First-principles data

[r²SCAN] orthorhombic ZrCuCd (Cmcm, no. 63) (remark: the magnetic order is undecided): total magnetic moment per atom = 0.00 Bohr magnetons per atom
[r2SCAN+rVV10] hexagonal Lu5In4 (P63/mcm, no. 193): total magnetic moment per atom = 0.00 Bohr magnetons per atom
[vdW-DF3-opt2] rhombohedral Ca4S3 (R-3m, no. 166): total magnetic moment per atom = 0.00 Bohr magnetons per atom
[HSEsol] monoclinic ScGaO3 (C2/m, no. 12): total magnetic moment per atom = 0.00 Bohr magnetons per atom
[r²SCAN] tetragonal Sr4AuCd3 (P4/mmm, no. 123): total magnetic moment per atom = 0.00 Bohr magnetons per atom
[r²SCAN] orthorhombic LiIrSn2 (Cmcm, no. 63): total magnetic moment per atom = 0.00 Bohr magnetons per atom
[r²SCAN] hexagonal ZrIrAl (P-62m, no. 189): total magnetic moment per atom = 0.00 Bohr magnetons per atom
[r²SCAN] FePt2 (I4/mmm): total magnetic moment per atom = 1.30 Bohr magnetons per atom
[r2SCAN+rVV10] tetragonal Ta3Ru5B2 (P4/mbm, no. 127): total magnetic moment per atom = 0.00 Bohr magnetons per atom
[r2SCAN+rVV10] triclinic Lu(ClO4)3·3H2O (P-1, no. 2): total magnetic moment per atom = 0.00 Bohr magnetons per atom
[r2SCAN+rVV10] tetragonal TlPb4Se5 (I4/mmm, no. 139): total magnetic moment per atom = 0.00 Bohr magnetons per atom
[r2SCANh] triclinic Ca16Sn15O46(CO2) (P-1, no. 2): total magnetic moment per atom = 0.00 Bohr magnetons per atom
[r²SCAN] monoclinic Sr2GeS4 (P21/m, no. 11): total magnetic moment per atom = 0.00 Bohr magnetons per atom
[r²SCAN] tetragonal CuAu5Si (P4/mmm, no. 123): total magnetic moment per atom = 0.00 Bohr magnetons per atom
[r²SCAN] orthorhombic V2Mn3Ga (Cmmm, no. 65): total magnetic moment per atom = 0.70 Bohr magnetons per atom
[HSE06+D3] t-BaSnF4: total magnetic moment per atom = 0.00 Bohr magnetons per atom
[r²SCAN] monoclinic In3AsSe6 (Pm, no. 6): total magnetic moment per atom = 0.00 Bohr magnetons per atom
[r²SCAN] monoclinic Tl2Au2P2Se6 (C2/m, no. 12): total magnetic moment per atom = 0.00 Bohr magnetons per atom
[HSEsol] triclinic Cd7Al8SnSb8Te8 (P1, no. 1): total magnetic moment per atom = 0.00 Bohr magnetons per atom
[r2SCAN+rVV10] orthorhombic MgSnO3 (Cmcm, no. 63): total magnetic moment per atom = 0.00 Bohr magnetons per atom
[r2SCAN+D4] rhombohedral SbAs (R3m, no. 160): total magnetic moment per atom = 0.00 Bohr magnetons per atom
[r²SCAN] tetragonal CoOs2B2 (P4/mbm, no. 127) (remark: the magnetic order is undecided): total magnetic moment per atom = 0.00 Bohr magnetons per atom
[r²SCAN] Han purple (BaCuSi2O6) (I41/acd, no. 142): total magnetic moment per atom = 0.00 Bohr magnetons per atom
[r²SCAN] monoclinic W2Ni3Pt4 (C2/m, no. 12): total magnetic moment per atom = 0.00 Bohr magnetons per atom
[r²SCAN] tetragonal La2Pd2O5 (P42/m, no. 84): total magnetic moment per atom = 0.00 Bohr magnetons per atom
[r2SCAN+rVV10] monoclinic GeICl3 (P21/m, no. 11): total magnetic moment per atom = 0.00 Bohr magnetons per atom
[r²SCAN] cubic Ir2BeSi (Fm-3m, no. 225): total magnetic moment per atom = 0.00 Bohr magnetons per atom
[r²SCAN] LaInO3 (Pm-3m): total magnetic moment per atom = 0.00 Bohr magnetons per atom
[r2SCAN+rVV10] skutterudite Sn3Ir2Se3 (R-3): total magnetic moment per atom = 0.00 Bohr magnetons per atom
[GGA-PBEsol] Ba7HoCu16O16 (I-42m) (remark: 4f moments left out): total magnetic moment per atom = 0.00 Bohr magnetons per atom
[r²SCAN] Fe9Co7 (Pm-3m): total magnetic moment per atom = 2.41 Bohr magnetons per atom
[r²SCAN] orthorhombic Ba3Sr4O7 (Immm, no. 71): total magnetic moment per atom = 0.00 Bohr magnetons per atom